Simulation summary

| Compound | Space group | System | Functional | Remark | Result | measured |
|---|---|---|---|---|---|---|
| MgNi2Ga | Fm-3m | indium-on-magnesium substitution (In_Mg), 1-in-8 replacement | LDA | - | DOS near EF (about ±0.4 eV) 0.573 states/eV per atom | - |
| (001)-oriented Ta4InTe4Se4 surface | F-43m | t_film = 11.2 Å | PBE | - | surface energy γ 0.18 J m⁻² | - |
| InAl4P2As3 | R3m | - | PBEsol | - | hole effective mass (harmonic mean over directions) 0.253 mₑ; GH 38.39 GPa; Young's modulus E in the Hill approximation 98.08 GPa; second-order elastic constant C11 131.6 GPa; second-order elastic constant C12 47.46 GPa | - |
| BaAlSi | P-6m2 | (11-20) surface, 4.3 Å film | PBEsol | - | surface energy γ 0.90 J m⁻² | - |
| (110)-oriented fluorite cadmium(II) fluoride surface | Fm-3m | t_film = 15.2 Å | PBEsol | - | CBM depth below vacuum 4.58 eV | CdF2 (fluorite, Fm-3m): electron affinity = 4 eV (single crystal, photoemission yield) |
| In2GaSb2As | Cm | - | PBE | - | unit-cell edge length a 14.86 angstrom; b lattice parameter 4.478 angstrom; c 6.366 angstrom | - |
| (100)-oriented ordered W0.4Mo0.6 surface | C2/m | t_film = 6.5 Å | LDA | doubtful: it includes the strain energy of another functional's geometry | surface energy γ 3.58 J m⁻² | - |
| CsBiF6 (cesium hexafluorobismuthate) | R-3 | (11-20) surface, t_film = 12.0 Å | HSE06@PBE | - | CBM depth below vacuum 6.08 eV | - |
| (0001)-oriented α-titanium surface | P6_3/mmc | t_film = 9.2 Å | PBEsol | - | DOS near EF (about ±0.2 eV) 1.673 states/eV per atom | - |
| (110)-oriented LiIrGa2 surface | Fm-3m | t_film = 10.6 Å | LDA | - | work function φ 4.42 eV | - |
| Ti3GeO8 | P3m1 | - | HSE06 | - | calculated band gap 5.11 eV | - |
| PbSnTe2 | C2/m | (010) surface, 9.2 Å film | r²SCAN+rVV10 | doubtful: it includes the strain energy of another functional's geometry | surface energy γ 0.38 J m⁻² | - |